formula, space group, case, method, remark, result
Σ35 (513)[11-2] symmetric tilt grain boundary in fluorite CoSi2, -, -, r2SCAN + Landauer transport, this method missed its lab check on pure metals' clean boundaries, areal resistance 2.90 fΩ m²; mean electron reflection probability 70.0 %; Landauer conductance per unit cross-sectional area 0.2411 ×10¹⁵ S/m²
"Si0.5Ge0.5(100)-(2×1), with one H on each dimer atom, then modified (added HF: 1.6 per nm²)", -, "recoil ejection of F from the surface, kick along the outward normal to the F atom, which has 1 F-Si bond to the surface and lies 0.23 Å below the highest atom, 1.22 nm² cell at 0 K", r2SCAN molecular dynamics, not checked against measurements, "outward kinetic energy of escaped fluorine (estimated, 7.8 eV recoil) 0.11 eV; outward kinetic energy of escaped fluorine (estimated, 9.096 eV recoil) 1.84 eV"
Nb, Im-3m, "free-standing [100] nanowire (d = 1.52 nm), 33 atoms in one repeat length", PBEsol on rescaled r2SCAN geometries, this method missed its lab check on elements' work functions, electron work function 3.96 eV
amorphous SiO2 with 4.1 OH per nm², -, "etch step (*O)SiCl3 + HCl(g) + H2O(g) → *OH + H2O(g) + SiCl4(g) (HCl breaking the last Si-O back bond, with H2O as the proton's relay; once the site has reacted with 2 HCl), at the Si that starts bonded to O at 1.61, Cl at 2.01, Cl at 2.03 and Cl at 2.04 Å, whose 1.61 Å bond breaks, 1.45 nm² cell", r2SCAN+rVV10, "one patch of a glass that a learned potential made; one site of one small amorphous model; the surface is metastable, as it has a lower form", "shift in the out-of-plane dipole per cell relative to the pre-step surface (positive toward vacuum, after reaction and loss of any volatile product) 0.06 e Å"
Al, Fm-3m, "free-standing [111] nanowire (d = 1.27 nm), 55 atoms in one repeat length", PBEsol on rescaled r2SCAN geometries, this method missed its lab check on elements' work functions, electron work function 4.17 eV
polar orthorhombic Hf0.5Zr0.5O2 with Ce substituting for 9.38% of the cations, -, "stress-free, one Zr15Hf14Ce3O64 SQS, homogeneous ferroelectric reversal along the tetragonal-mediated path", DFT (r2SCAN), not checked against measurements, polarization reversal barrier 42.9 meV per formula unit; total energy change on polarization reversal with the dopant configuration frozen 3.0 meV per formula unit; switched charge density along c divided by two (Ps) 47.9 μC cm⁻²
"Sc-doped layered hexagonal GaN (45.8% of cation sites, layers held flat)", -, "zero stress, one Ga26Sc22N48 special quasirandom structure (SQS)", DFT-PBEsol, -, a-axis lattice parameter 3.505 Å; lattice constant c 4.496 Å
the gas-phase dissociative ionization e⁻ + SO2Br → SOBr + O⁺ + 2 e⁻, -, -, CCSD(T)//ωB97X-D3(BJ), not checked against measurements, thermodynamic energy threshold E_thr at 0 K 17.20 eV
C2H2(ads) → CHC(ads) + H(ads) on Si-terminated NiSi2(111), -, -, optB88-vdW//rev-vdW-DF2, the same calculation in rev-vdW-DF2 missed its lab check, transition-state energy relative to the adsorbed reactant 1.56 eV; transition-state energy relative to the gas-phase reactant -0.30 eV
single germanium solute atom on a substitutional site 5.2 Å below the (111) surface of molybdenum, -, -, rev-vdW-DF2, this method missed its lab check on pure metals, substitution energy of Ge for Mo relative to bulk Ge and bulk Mo 0.42 eV
an antiparallel bilayer of SnS2 on HfS2 in AbC AcB stacking, -, "sites lettered from the bottom, anions in capitals, strained to a common lattice", DFT (LDA), not checked against measurements, VB edge position relative to E_vac on the upper side -6.451 eV; CBM vs. vacuum (top surface) -5.388 eV
wurtzite ZnO, P63mc, "vacancy of Zn next to interstitial H, charge +1, spin 1, about Cs symmetry, nucleus: O with 4 Zn at 1.95 to 1.98 Å, 3.04 Å from the atom with the most spin, mean of 2 alike", PBEsol on HSE06 geometries, -, isotropic ¹⁷O HFCC -0.47 MHz; electron–nuclear dipolar coupling constant T for ¹⁷O (A∥ = A_iso + 2T) -2.68 MHz; ¹⁷O CQ -0.53 MHz; Voronoi spin population of the atom 0.040 electrons
gas-phase dissociative ionization e⁻ + MoCp(CO)(NO) → Mo(CO)(NO)⁺ + Cp + 2 e⁻, -, -, PBE0-D3(BJ)//ωB97X-D3(BJ), not checked against measurements; the double hybrid and the other functionals disagree, thermodynamic energy threshold E_thr at 0 K 11.57 eV
the reaction Ti(CH3CH(CH3)O)2* → Ti(CH3CH(CH3)O)* + CH3CH(CH3)O* on Si-terminated C54-TiSi2(111), -, -, rev-vdW-DF2, -, "transition-state Ti–O bond length for the bond being broken 2.62 Å; magnitude of the imaginary vibrational wavenumber at the saddle point, slab kept rigid 47 1/cm; net Bader charge on the adsorbate in the activated complex 0.10 e; zero-point vibrational energy correction to the forward reaction barrier -0.02 eV"
surface-bound Al(CH3)2F on aluminum-terminated RuAl(100), -, -, RPBE//rev-vdW-DF2, the same calculation in rev-vdW-DF2 missed its lab check on binding energies, "ΔG of adsorption at 200 °C and a pressure of 10 Pa, harmonic adsorbate model 0.34 eV; ΔG of adsorption at 300 °C and a pressure of 10 Pa, harmonic adsorbate model 0.64 eV; ΔG of adsorption at 400 °C and a pressure of 10 Pa, harmonic adsorbate model 0.93 eV"
a Si dangling bond (backed by two Ge and one Si) near the interface of HfO2/SiO2 on Si0.75Ge0.25(001) strained to Si, -, "0.6 Å into the Si0.75Ge0.25 from interface 4, the lower (001) face of Si0.75Ge0.25 against SiO2, total charge 0, reaction: Si• + H2O → Si-OH + H", LC-ωPBE, "one path at one site in one model; the released atom ends up bonded, not free; may include a change elsewhere in the stack; not checked against measurements", forward barrier height 1.30 eV; reverse energy barrier 1.48 eV; energy of reaction (final minus initial state) -0.18 eV
carbon ingress at the Al/Rh-terminated (110) face of RhAl, -, "C coverage 1.3 atoms/nm², from the most stable surface site to the most stable subsurface site up to 2.15 Å deep", r2SCAN+rVV10 on rescaled rev-vdW-DF2 geometries, not checked against measurements; a lower route may have been missed, "energy barrier for the entire pathway, neglecting zero-point vibrational energy 1.28 eV"
"acetone adsorbed on Ir(111), with a quarter layer of O in fcc hollows (2×2)", -, molecularly adsorbed at 0.98 per nm², vdW-DF2, not checked against measurements, adsorption energy E_ads (negative = exothermic) -0.68 eV
T-phase (P42/nmc) Hf0.5Zr0.5O2 (101) film with 6 layers of metal ions and vacuum on both sides, -, "indexed on a 3.6 × 3.6 × 5.2 Å cell, Hf and Zr in alternate planes, bare, doped with 2 Gd for Hf and 1 O vacancy per 45 Å² cell, dopants in the middle layers", r2SCAN+rVV10, not checked against measurements; the doped film is only metastable, mean effective co-ordination number of gadolinium 7.3; average bond length d_avg at the Gd site 2.333 Å; average Bader charge on the gadolinium atoms 2.12 e; min. Gd–Gd pair distance 3.54 Å; separation of the closest Gd–V_O pair 4.08 Å; mean Δ(bond vector) far from dopants 0.14 Å
"RhCl2* on Cl-precovered Rh(211), 3.7 Cl nm⁻²", -, supercell area of 1.07 nm², rev-vdW-DF2, -, shortest Rh(adsorbate)–Rh(surface) bond length 2.55 Å; minimum adsorbate–surface Cl–Rh distance 2.39 Å; longest rhodium-chlorine bond length in the adsorbate 2.35 Å
clean Ru(0001) surface, -, "C atom (bonded to 3 H and C; one of 2 alike) of intact adsorbed 3-hexyne, adsorption density 0.99 nm⁻²", r2SCAN on r2SCAN+rVV10 geometries, -, "C Bader charge (ground state) -0.04 e; Bader charge on C in the core-hole state, including the charge of the hole -1.12 e; adsorbate Bader electron gain in the core-hole state (overstates charge transfer) 0.49; highest minus lowest initial-state C 1s core-level shift (CLS) among like atoms 0.26 eV"
interstitial hydrogen in amorphous indium gallium zinc oxide (In:Ga:Zn = 5:1:3), -, S4 (168-atom structural model), DD-PBE0, a learned potential made the glass; not checked against measurements, "position of the (+1/-1) defect level below the bottom of the conduction band (energetically most favourable site for each charge, hydride centres only at -1) -0.85 eV; E_CBM − ε(+1/-1), each charge state in its own ground-state site -0.56 eV"
H/Si(001)-(2×1) with rebonded SB-type steps, -, "reaction H* + H* → H2(g) (recombinative desorption) at two neighbouring rebonded atoms at a step's foot (Si-H and Si-H), 4.73 nm² supercell", ωB97M-V//r2SCAN+rVV10, r2SCAN+rVV10 missed its lab check on barriers, activation energy Ea 2.82 eV; reverse barrier from the adsorbed products 0.17 eV; overall energy barrier including desorption (largest rise from any state to a later one) 2.82 eV
Cu2Cd Laves phase, P6_3/mmc, r2SCAN-relaxed structure, hybrid DFT (HSE06), -, a-axis ρ₀λ figure of merit in the constant-mean-free-path approximation 8.45 ×10⁻¹⁶ Ω m²; ρ₀λ product along c (constant mean free path approximation) 11.8 ×10⁻¹⁶ Ω m²; resistivity-mean free path product ρλ in the constant-λ approximation (from the orientationally averaged conductivity) 9.33 ×10⁻¹⁶ Ω m²
cubic SrTiO3, Pm-3m, Mg on Ti's site, hybrid DFT (HSE06), -, "nearest-neighbour Mg–O distance, charge state 0 1.93 Å; Mg dopant offset from the lattice site at q = 0 0.21 Å; nearest-neighbour Mg–O distance, charge state -2 2.03 Å; Mg dopant offset from the lattice site at q = -2 0.00 Å"
"freestanding Hf0.5Zr0.5O2 membrane with (100) faces and 6 cation layers, derived from the polar oIII polymorph (Pca2_1)", -, "c is the polar axis, cation planes alternate between Hf and Zr, in-plane strain -1.5% (biaxial), nothing adsorbed", one-shot HSE06 on r2SCAN+rVV10 orbitals and geometries, this method missed its lab check; the k-mesh can miss a band edge, bulk-referenced IP on the positive side of the polarization 8.65 eV; bulk-referenced ionization potential of the negatively polarized surface 8.84 eV
MoSi2, I4/mmm, "slip by 1/2[1-11] on (110), between atomic planes 2.28 Å apart, under 2% compressive biaxial strain in the plane", DFT (r2SCAN), not checked against measurements, "unstable stacking-fault energy, also relaxed sideways 2333 mJ/m²; fractional slip displacement at the energy maximum, with lateral as well as normal relaxation 0.72"
Pca2₁ Hf0.5Zr0.5O2 with Gd on 3.12% and Ta on 3.12% of the cation sites, -, "unstressed, a single quasi-random Hf15Zr15GdTaO64 supercell, uniform P reversal in which polar and spacer layers trade places", DFT-PBEsol, not checked against measurements, total energy change on polarization reversal with the dopant configuration frozen -0.2 meV per formula unit; switched charge density along c divided by two (Ps) 54.0 μC cm⁻²
amorphous Al2O3 with 7.2 F per nm², -, "ligand transfer F* + TiCl4 → Cl* + TiFCl3, which hands Cl to a top Al atom (originally bonded to 2 O and 2 F), 1.11 nm² cell", HSE06-D3(BJ)//r2SCAN+rVV10, "not checked against measurements; one patch of a glass that a learned potential made; the surface is metastable, as it has a lower form", "E_ads of the reactant prior to reaction (more negative = stronger binding) -0.90 eV; reaction energy ΔE = E(separated products) − E(separated reactants) -0.02 eV; reaction energy with products still adsorbed, relative to the separated reactants -1.03 eV; desorption energy (E_des) of the gas-phase product 1.01 eV"
gaseous CuCl(C2H4)⁺, -, "doublet, cation of: chloro(ethylene)copper", ωB97X-D3(BJ), -, energy of zero-point vibrations 1.486 eV; lowest harmonic vibrational wavenumber 35 1/cm; highest harmonic frequency 3245 1/cm
zinc blende ZnO with uncompensated vacancies on 6.25% of the O sites, -, "stress-free, Zn48O45 cell", DFT-PBEsol, not checked against measurements, ΔE vs. wurtzite (B4) 13.1 meV per formula unit
gas-phase reaction [AlH2F]2 → 2 AlH2F, -, -, a collision-limit estimate on CCSD(T)//PBE0-D3(BJ), not checked against measurements, "maximum possible log10 k∞ at 200 °C, k∞ in s⁻¹ -1.6; maximum possible log10 k∞ at 300 °C, k∞ in s⁻¹ 1.8; maximum possible log10 k∞ at 400 °C, k∞ in s⁻¹ 4.2"